DFT results

Calculations on a neutral S vacancy (site 2 of 2) in Zn2STe (R3m) (32-atom cell) with PBEsol yield a calculated maximum gap around the Fermi energy of 0.441 eV and a calculated energy gap between occupied and unoccupied states of 0.441 eV. Measurements on undoped ZnS0.5Te0.5 (alloy) find a band gap of 2.36 eV. Calculations on a Nb-for-Hf substitution (Nb_Hf) in tetragonal HfCo₄Al₃ (#123) (1 in 4) with PBEsol+DMFT yield a highest long-lived on-site d-electron moment in the paramagnetic (PM) phase of 0.261 Bohr magnetons and a max. instantaneous d moment of 1.700 Bohr magnetons. With r2SCAN, we obtain for monoclinic La₃IrPt₂ (#12) a density of states within about 0.4 eV of the Fermi energy of 0.586 states/eV per atom. Calculations on monoclinic Pb₂Hf₅ZrO₁₄ (#6) with SevenNet-l3i5+D3(BJ) (machine-learned potential) yield a formation enthalpy of -3.10 eV atom⁻¹. Calculations on an As-for-S substitution (As_S) in hexagonal In₄Se₃S (#186) (1 in 6) with LDA (remark: doubtful: it includes the strain energy of another functional's geometry) yield a substitution energy E_sub of 1.70 eV. Calculations on A15 Nb3Ge (Pm-3n) with OFR2 yield a density of states within about 0.4 eV of the Fermi energy of 1.092 states/eV per atom. Calculations on an Au-for-Ru substitution (Au_Ru) (site 2 of 3) in orthorhombic La₂Ru₅Si₄ (#69) (20% Au) with rSCAN yield a density of states within about 0.4 eV of the Fermi energy of 0.456 states/eV per atom. Calculations on the (010) surface of AgCd2GaSe4 (Cm) (4.2 Å film) with SevenNet-0 (machine-learned potential) yield a surface energy γ of 0.17 J/m2.